Computed values

PBEsol gives GB diffusion of Au in the Σ5 (310)[001] symmetric tilt GB of fcc Rh (remark: the same calculation in r2SCAN missed its lab check) a migration barrier of the pair of substitutional Au and a vacancy on Rh sites (along [001]) of 1.46 eV and a migration barrier of the pair of substitutional Au and a vacancy on Rh sites (along [1-30]) of 1.43 eV.